formula & space group & system & method & remark & result \\
\hline
C & Fd-3m & N on C's site next to N on C's site, charge +1, D3d symmetry, atom: the other of the defect's two N, with 3 C as neighbours & PBEsol at r2SCAN's lattice & - & highest local vibrational mode (LVM) frequency with only this atom allowed to move 926 cm-1 \\
wurtzite GaN & P63mc & Mn on Ga's site next to a vacancy of N, charge +3, spin 2, about Cs symmetry, nucleus: Ga with 4 N at 1.92 to 1.99 Å, 3.13 Å from the atom with the most spin, mean of 2 alike & HSE06 hybrid DFT & the isotropic part lacks core polarization & isotropic hf interaction constant a of ⁶⁹Ga 9.37 MHz; ⁶⁹Ga anisotropic hyperfine parameter b (A∥ = a + 2b) 0.66 MHz \\
unsupported (101) nanosheet comprising 6 cationic layers of t-HfO$_2$ (P42/nmc) & - & indexed on a 3.6 × 3.6 × 5.2 Å cell, with 2 H2O taken up on each face, doped with 2 Gd for Hf and 1 O vacancy per 45 Å² cell, dopants in the second cation layer at the face with the lower vacuum level before doping & r2SCAN+rVV10 & not checked against measurements & effective coordination number averaged over Gd sites 7.6; average bond length around gadolinium 2.349 Å; avg. Gd partial charge (Bader) 2.13 e; distance between the two closest Gd atoms 3.54 Å; minimum distance r$_{min}$ from Gd to the O vacancy site 3.61 Å; mean change in the vectors of bonds distant from the dopant sites 0.04 Å \\
alpha-germanium & - & Hg$_{Ge}$, at the measured lattice, charge -1, spin 1/2, about Cs symmetry, nucleus: Ge with 3 Ge at 2.42 to 2.44 Å and 1 Hg at 2.59 Å, with the most spin & HSE06 hybrid DFT & probably depends on the cell's size; sensitive to the k-mesh & site spin magnetisation (Voronoi-cell integration) 0.214 electrons; s contribution to the site's PAW-sphere spin magnetisation 0.014 electrons; l = 1 component of the spin population in the atom's PAW sphere 0.116 electrons; d-orbital spin population in the atom's PAW sphere 0.001 electrons \\
crystalline SiO$_2$ in the α-cristobalite form, (101) face, with 4.9 F atoms/nm² & - & ligand transfer F* + AlF(CH3)2 → CH3* + AlF2(CH3), which hands CH3 to a top Si atom (originally bonded to 3 O and 1 F), 1.63 nm² surface cell & r2SCAN+rVV10 & - & r(C-Si) at the TS, bond formed 2.21 Å; r(Al-F) at the TS, bond formed 1.83 Å; interatomic Al-C distance in the activated complex (bond cleaved by the reaction) 2.05 Å; interatomic F-Si distance in the activated complex (bond cleaved by the reaction) 1.74 Å; lower bound on the magnitude of the transition-state imaginary frequency 53 cm-1 \\
amorphous phase of In-Ga-Zn-O with 2:3:1 cation stoichiometry & - & 11 O atoms (those within 4 Å of the defect) at an O vacancy holding one H (charge +1; as H on metal; the missing O was bonded to 2 In, 1 Ga and 1 Zn; nearest metals Ga at 2.1 Å, In at 2.2 Å, Zn at 2.3 Å, In at 2.9 Å and Ga at 3.5 Å) & r2SCAN meta-GGA & not checked against measurements; a learned potential made the glass; without the cell's charged background, about 0.2 eV higher per unit of positive charge & mean O 1s ΔBE (initial state, same atoms, defective minus defect-free) 0.13 eV \\
InP & F-43m & ordered alloy with Te on 1 of 8 P sites, neutral In8P7Te cell of symmetry F-43m, in tension along [111], other stresses relaxed & r2SCAN meta-GGA & - & lateral strain normal to both the tensile axis and [1$\bar{1}$0] at 1% elongation -0.3 %; lateral strain normal to both the tensile axis and [1$\bar{1}$0] at 2.5% elongation -0.7 %; lateral strain normal to both the tensile axis and [1$\bar{1}$0] at 5% elongation -1.3 %; lateral strain normal to both the tensile axis and [1$\bar{1}$0] at 7.5% elongation -1.9 %; lateral strain normal to both the tensile axis and [1$\bar{1}$0] at 10% elongation -2.3 %; lateral strain normal to both the tensile axis and [1$\bar{1}$0] at 12.5% elongation -2.6 % \\
reaction CH3C(O)CHC(CH2)O* → CH3C(O)CHCCH2* + O* on Si-terminated IrSi(011) (axes b < a < c) precovered with 2.5 OH per nm² & - & surface cell area 1.57 nm² & harmonic transition-state theory on RPBE//rev-vdW-DF2 & - & base-10 logarithm of the forward reaction rate constant in s⁻¹ at 200 °C 3.3; base-10 logarithm of the forward reaction rate constant in s⁻¹ at 300 °C 5.2; base-10 logarithm of the forward reaction rate constant in s⁻¹ at 400 °C 6.6; log₁₀(k_−1/s⁻¹), reverse step, per site with θ = 1 for each reacting adsorbate, T = 300 °C 11.5 \\
bare monoclinic ZrO2(-111) & - & O atom (bonded to O and 2 Zr of the surface) of adsorbed atomic O, coverage 0.75 per nm² & r2SCAN+rVV10 & - & distance from O to the surface O atom it is bonded to 1.48 Å; d$_{min}$(O_ads–Zr_surf) 2.21 Å; longest O–Zr(surf) bond length 2.29 Å; height z (z = 0 at the top heavy atom of the adsorbate-free surface) 0.3 Å \\
SiO$_2$ on the (001) surface of Si$_{0.75}$Ge$_{0.25}$ constrained in plane to the silicon lattice & - & Si vacancy (charge -1; spin moment 1 μB; 8.9 Å into the Si0.75Ge0.25 from the interface; nearest its centre are Si at 1.5 Å, Si at 2.0 Å and Si at 2.1 Å) in a stack & PBEsol on HSE06 geometries & atoms' shifts narrowly missed their lab check; one small model of the interface; the alloy is an ordered stand-in & Si 2p ΔBE due to the defect (initial state, single atom, r = 1.5 Å from the defect centre) 0.62 eV; Si 2p ΔBE due to the defect (initial state, single atom, r = 2.0 Å from the defect centre) -0.23 eV; Si 2p ΔBE due to the defect (initial state, single atom, r = 2.1 Å from the defect centre) -0.25 eV; Ge 2p ΔBE due to the defect (initial state, single atom, r = 2.3 Å from the defect centre) -0.33 eV; Si 2p ΔBE due to the defect (initial state, single atom, r = 3.5 Å from the defect centre) -0.18 eV; defect-induced Ge 2p core-level binding energy shift (initial-state approximation, single atom at 3.6 Å from the defect centre, lower-valued of 2 groups there) -0.38 eV \\
sinoite (disilicon dinitride oxide) & - & Ni$_{Si}$, Q = 0, S = 2, ~C1 & PBEsol on HSE06 geometries & - & total spin population on the N atoms 1.63 electrons; total spin population on the Ni atoms 1.88 electrons; total spin population on the O atoms 0.38 electrons; total spin population on the Si atoms 0.12 electrons \\
2H-tungsten(IV) selenide & - & (P$_{Se}$–Mo$_{W}$) defect complex, 2H polytype, at the measured lattice, charge -1, Cs symmetry, local vibrational mode: the 2nd highest of 4 & r2SCAN meta-GGA & - & fraction of the mode's kinetic energy localized on the defect's P atom 0.83; kinetic energy fraction of the mode localized on a Mo neighbor at 2.44 Å from the defect P 0.07; fraction of the mode's kinetic energy on a W atom 2.43 Å from the defect's P atom (larger fraction of 2 such atoms) 0.06; lesser of the fractional contributions to the mode kinetic energy from the 2 W neighbours 2.43 Å away from the P of the defect 0.02; tilt of the defect P atom's oscillation direction away from the c-axis 88 degrees \\
gaseous GaCpCl2 & - & name: dichloro(cyclopentadienyl)gallium & binary-encounter-Bethe (BEB) theory on G0W0 levels//ωB97X-D3(BJ) & not checked against measurements & electron-impact ionization rate constant (Maxwellian EEDF, T$_e$ = 2 eV) 5.7e-16 m³/s; electron-impact ionization rate constant (Maxwellian EEDF, T$_e$ = 3 eV) 4.6e-15 m³/s; electron-impact ionization rate constant (Maxwellian EEDF, T$_e$ = 5 eV) 3e-14 m³/s; electron-impact ionization rate constant (Maxwellian EEDF, T$_e$ = 10 eV) 1.5e-13 m³/s \\
β-gallia & C2/m & Ca$_{Ga}$, charge 0, spin 1/2, on the Ga site with 6 O at a mean 2.00 Å, about C1 symmetry, nucleus: Ga with 6 O at 1.94 to 2.08 Å, 4.41 Å from the atom with the most spin & HSE06 hybrid DFT & the isotropic part lacks core polarization & isotropic hf interaction constant a of ⁶⁹Ga -8.39 MHz; ⁶⁹Ga anisotropic hyperfine parameter b (A∥ = a + 2b) 0.71 MHz \\
Ag diffusion along the coincidence interface of Ru(0001) with Ti-terminated TiN(111) & - & matched at 16:13 surface cells, rotated by 13.9°, TiN strained by 0.3% and 0.3% & r2SCAN meta-GGA & this method missed its lab check; an idealized interface & Q = E$_f$ + E$_m$ along [2$\bar{1}$$\bar{1}$0] (E$_f$ = 0 if no defect must form) 3.79 eV; Q = E$_f$ + E$_m$ along [01$\bar{1}$0] (E$_f$ = 0 if no defect must form) 3.79 eV; activation energy in the easiest direction minus the bulk value -1.00 eV; difference between grain-boundary and bulk activation energies plus segregation energy (lowest-barrier direction) -1.75 eV \\
wurtzite aluminium nitride & P6$_3$mc & (O$_{N}$–Mg$_{Al}$) defect complex, charge +1, spin 1/2, about Cs symmetry, nucleus: Mg with 3 N at 1.98 to 2.21 Å and 1 O at 2.02 Å, part of the defect, 2.21 Å from the atom with the most spin & PBEsol on HSE06 geometries & the sign means little, as η is near 1 & C$_Q$(²⁵Mg) -14.2 MHz \\
GaAl$_3$P$_4$ & P$\bar{4}$3m & Te$_{P}$, alloy with an ordered atomic arrangement & HSE06 hybrid DFT & a further charge may be stable; this method missed its lab check & most positive stable charge state 1 e; lower limit of the stable charge states 0.00 e \\
Al_Si near the SiO$_2$/Al$_{0.25}$Ga$_{0.75}$N heterointerface on the polar faces & - & 3.8 Å into the amorphous SiO2 from interface 2, the N face, (000-1), of Al0.25Ga0.75N against SiO2, at a site bonded to 4 O, Fermi level at the VBM of Al0.25Ga0.75N, against fcc Al and Si & HSE06 hybrid DFT & one site in one model; a hybrid's energy for a metal is a doubtful reference; not checked against measurements & defect formation energy E$_f$ for q = 0 2.60 eV; defect formation energy E$_f$ for q = -1 3.03 eV \\
ZnO (P63mc) with Nb on 1.39% of the Zn sites (5.9×10²⁰ cm⁻³) & - & periodic array of neutral dopants, at the undoped r2SCAN lattice, site symmetry m, no spin-orbit coupling & r2SCAN meta-GGA & not checked against measurements; another form is close in energy, and other methods may prefer it & E$_F$ − E$_C$ 1.201 eV \\
rutile germanium oxide & - & Cr$_{Ge}$, charge -1, spin 3/2, about D2h symmetry, nucleus: Ge with 6 O at 1.86 to 1.94 Å, 3.41 Å from the atom with the most spin, mean of 4 alike & DD-PBE0 on HSE06 geometries & the isotropic part lacks core polarization & ⁷³Ge Fermi contact hyperfine interaction -1.54 MHz; uniaxial part (A∥ − A$_{iso}$)/2 of the Ge-73 hyperfine tensor -0.10 MHz \\
wurtzite Al$_{0.75}$Y$_{0.25}$N(0001) capacitor with short-circuited W(110) electrodes & - & 8 cation planes thick, ordered alloy with zigzag chains of the rarer cation, bcc W strained to fit the film, single domain, planes counted from the interface that the polarization points away from & r2SCAN+rVV10 & not checked against measurements; the electrode is strained by up to 5.4%; an interface reacted & layer-resolved out-of-plane cation–anion polar shift (cation layer 7) 0.61 Å; layer-resolved out-of-plane cation–anion polar shift (cation layer 8) 0.44 Å \\
product complex of the gas-phase reaction MoOCl4 + Si(OH)3(Si(OH)3) → MoO(Si(OH)3)Cl3 + SiCl(OH)3 & - & singlet; second reactant: a molecular model of an oxygen vacancy, which is an Si-Si bond; surface modeled: silica & ωB97X-D3(BJ) & - & r(Mo–Cl) of the scissile bond 5.21 Å; Mo-Cl Mayer bond order (bond broken by the reaction) 0.00; length of the Si-Si bond cleaved in the reaction 3.81 Å; Mayer bond order of the Si-Si bond cleaved in the reaction 0.00; d(Mo–Si) for the bond formed by the reaction 2.59 Å; Mayer bond order of the Mo–Si bond formed in the reaction 0.76 \\
reactant adduct of the vapor-phase abstraction step Ga(C$_2$H$_5$)$_3$ + NH$_2$ → Ga(CH$_3$CH)(C$_2$H$_5$)$_2$ + NH$_3$ & - & S = 1/2 & ωB97M-V//ωB97X-D3(BJ) & not checked against measurements & enthalpy change from the free reactants at 298 K -119.3 kJ/mol \\
surface reaction BH$_2$N(C(CH$_3$)(NCH$_3$))(CH$_3$)(ads) → Me-amd(ads) + BH$_2$(ads) on Ru(10$\bar{1}$1) & - & Me-amd: N,N'-dimethylacetamidinate & harmonic transition-state theory on rev-vdW-DF2 & this method missed its lab check on barriers; a lower, chelated state may have been missed & base-10 logarithm of the forward reaction rate constant in s⁻¹ at 200 °C 2.2; base-10 logarithm of the forward reaction rate constant in s⁻¹ at 300 °C 4.2; base-10 logarithm of the forward reaction rate constant in s⁻¹ at 400 °C 5.6 \\
SiH$_2$Cl$_2$* → SiHCl$_2$* + H* on a RuSi(110) slab (CsCl type, Ru/Si-terminated) with a preadsorbed Cl coverage of 7.2 nm⁻² & - & surface cell area 0.97 nm² & harmonic transition-state theory on RPBE//rev-vdW-DF2 & the layer rearranges into a higher form than its reference, and a lower one may exist; an adsorbed state may be short-lived; the surface itself rearranges & log₁₀(k_−1/s⁻¹), reverse step, per site with θ = 1 for each reacting adsorbate, T = 300 °C 11.9 \\
Pd_2/(2×1)-O/Mo(110) (θ_O = 0.5 ML, O at 3-fold hollow sites) & - & energetically lowest form found, including reactive binding to the surface & DFT (PBEsol) & the same calculation in r2SCAN+rVV10 missed its lab check; may include a change of the surface itself; it reacts with the surface, and a lower structure may well be missing & −E$_{form}$ per atom of the adsorbed cluster, relative to isolated adatoms (positive = stable) 0.24 eV; formation energy per atom relative to the bulk metal 0.26 eV; E$_b$ = (E$_{slab}$ + n E$_{atom}$ − E$_{cluster}$/slab)/n 4.19 eV \\
hafnium zirconate & Pc & (Sr$_{Hf}$–N$_{O}$) defect complex, polar orthorhombic phase, Hf and Zr in alternate (001) planes, charge 0, spin 1/2, on the O site with 2 Hf and 1 Zr at a mean 2.11 Å, about C1 symmetry, nucleus: Hf with 7 O at 2.03 to 2.37 Å, 3.0 Å from the atom with the most spin & DD-PBE0 on HSE06 geometries & the isotropic part lacks core polarization & isotropic hyperfine coupling constant of ¹⁷⁷Hf 10.4 MHz; ¹⁷⁷Hf anisotropic hyperfine parameter b (A∥ = a + 2b) 1.66 MHz \\
bare W(110) & - & gain peak (mostly the umbrella of CH3 bonded to Si) in the infrared difference spectrum (after less before, reacting groups only, field normal to the surface, 20 cm-1 line width) of the step SiMe3(NMe2) → SiMe3* + NMe2*, 1.1 nm² cell & r2SCAN+rVV10 & not checked against measurements; the product may have lower forms & height-matched single-line IR intensity gained per simulation cell 1.2 km/mol \\
β-Si3N4(0001) with 6.0 NH2 and 6.0 NH per nm² & - & band of the symmetric N-H stretch of weakly hydrogen-bonded NH2 bonded to Si (5 modes per cell) at the reacting site after the step N-H* + MoF6 → N-MoF5* + HF, 1.5 nm² cell & DFT (PBEsol) & not checked against measurements; other bonds also changed, which the equation doesn't show; the product may have lower forms; rough, from few k-points & integrated IR absorption intensity per cell, summed over both in-plane polarisations 460 km/mol \\
gaseous SnHCl & - & name: chlorohydridotin & binary-encounter-Bethe (BEB) theory on G0W0 levels//ωB97X-D3(BJ) & not checked against measurements & total EI cross section (10 eV) 0.153 Å²; total EI cross section (12 eV) 0.738 Å²; total EI cross section (15 eV) 2.34 Å²; total EI cross section (20 eV) 4.62 Å²; total EI cross section (30 eV) 7.21 Å²; total EI cross section (50 eV) 8.64 Å² \\
amorphous In-Zn oxide (In:Zn = 1:5) & - & O atom (bonded to 4 Zn; 3.00 Å from the defect) at interstitial H (charge -1; as H on metal; nearest metals Zn at 1.7 Å, Zn at 1.7 Å, Zn at 2.9 Å, Zn at 3.1 Å and Zn at 3.2 Å) & r2SCAN meta-GGA & such values missed their lab check; a learned potential made the glass; usually not the lowest form at this charge & ¹⁷O quadrupole coupling constant (C_Q) 2.71 MHz; electric field gradient asymmetry parameter 0.40 \\
barrier-top structure of the gas-phase oxygen transfer IrCl3 + N2O → IrOCl3 + N2 & - & reaction path with spin multiplicity 3 & ωB97X-D3(BJ) & - & magnitude of the imaginary wavenumber 841 cm-1; Σq_Hirshfeld (atoms of reactant 1) -0.11 e; integrated spin density on the atoms of reactant 1 2.09 \\